Calculated properties

Hf2Si2TeS in P4mm was studied in r2SCAN+rVV10, where its magnetic moment equals 0.0 μ_B/atom. Within r2SCAN+rVV10, K2ThP2 in P-3m1 is found to have a magnetic moment of 0.0 μ_B/atom.